Computed values

We ran r2SCAN+rVV10 on a parallel-plate capacitor of wurtzite-type AlN(0001) with both Ni(001) plates grounded (single-domain film of 8 cation layers, sharp interfaces, fcc Ni electrodes strained to the film lattice, layer 1 at the interface P points away from) (remark: not checked against measurements; the electrode is strained by up to 5.8%) and found that its out-of-plane component of the cation–anion relative polar displacement for cation layer 7 is 0.59 Å and its out-of-plane component of the cation–anion relative polar displacement for cation layer 8 is 0.63 Å.
We ran r2SCAN+rVV10 on a wurtzite ZnO(0001) film sandwiched between N-terminated VN(111) electrodes under short-circuit conditions (8 cation layers, rock-salt VN strained to match the film, abrupt interfaces, single domain, layers numbered along the polarization direction) (remark: not checked against measurements; an electrode reconstructed) and found that its out-of-plane component of the cation–anion relative polar displacement for cation layer 7 is 0.60 Å and its out-of-plane component of the cation–anion relative polar displacement for cation layer 8 is 0.65 Å.
We ran r2SCAN+rVV10 on a short-circuited NiAl/PbZr₀.₅Ti₀.₅O₃/NiAl (001) heterostructure with Ni-terminated NiAl and with PbZr₀.₅Ti₀.₅O₃ in the tetragonal P4mm phase (17 cation planes thick, ending in (Zr,Ti)O2, ordered alloy, CsCl-type NiAl strained to fit the film, abrupt single-domain model, planes counted from the interface that the polarization points away from) (remark: not checked against measurements) and found that its out-of-plane component of the cation–anion relative polar displacement for cation layer 7 is 0.30 Å, its out-of-plane component of the cation–anion relative polar displacement for cation layer 8 is 0.40 Å, its out-of-plane component of the cation–anion relative polar displacement for cation layer 9 is 0.30 Å, its out-of-plane component of the cation–anion relative polar displacement for cation layer 10 is 0.40 Å, its out-of-plane component of the cation–anion relative polar displacement for cation layer 11 is 0.31 Å and its out-of-plane component of the cation–anion relative polar displacement for cation layer 12 is 0.41 Å.
We ran r2SCAN+rVV10 on a shorted capacitor of wurtzite Al0.67Sc0.33N (0001) between Ti-ended TiN(111) electrodes (8 cation planes thick, ordered alloy with zigzag chains of the rarer cation, rock-salt TiN strained to fit the film, single domain, with Al in place of the metal of the electrode's first plane at its top interface, polarized toward the top interface, planes counted from the interface that the polarization points away from) (remark: not checked against measurements; the electrode is strained by up to 5.6%) and found that its out-of-plane component of the cation–anion relative polar displacement for cation layer 7 is 0.52 Å and its out-of-plane component of the cation–anion relative polar displacement for cation layer 8 is 0.58 Å.
When a parallel-plate capacitor of wurtzite-type AlN(0001) with both Al(111) plates grounded (8 cation planes thick, fcc Al strained to fit the film, abrupt single-domain model, polarized from bottom to top, with one N vacancy in the outermost layer at the bottom interface, one per 58 Å², neutral cell, planes counted from the interface that the polarization points away from) is calculated with r2SCAN+rVV10 (remark: not checked against measurements; an electrode reconstructed), the out-of-plane component of the cation–anion relative polar displacement for cation layer 7 is 0.59 Å and the out-of-plane component of the cation–anion relative polar displacement for cation layer 8 is 0.62 Å.
When a wurtzite Al₀.₇₅Y₀.₂₅N(0001) film sandwiched between N-terminated HfN(111) electrodes under short-circuit conditions (8 cation layers, cation-ordered alloy with the minority species in zigzag chains, rocksalt-structured HfN strained into lattice match with the film, sharp-interface monodomain model, layers indexed from the interface at the tail of P) is calculated with r2SCAN+rVV10 (remark: not checked against measurements; an electrode reconstructed), the out-of-plane component of the cation–anion relative polar displacement for cation layer 7 is 0.54 Å and the out-of-plane component of the cation–anion relative polar displacement for cation layer 8 is 0.56 Å.